First-principles data

## Y₃Ag₈ (#12), (110) surface plane, 7.6 Å slab
r2SCAN results
⟨d_NN⟩: 2.831 Å
film thickness t from the outermost nuclear positions: 6.426 Å
shortest interatomic distance: 2.698 Å

## MnPtSe₄ (#12), sheet, 2L
r2SCAN+rVV10 results
remark: not the ground state
⟨d_NN⟩: 2.492 Å
thickness d from the bottommost to the topmost atom: 8.465 Å
average spacing between adjacent layers: 5.705 Å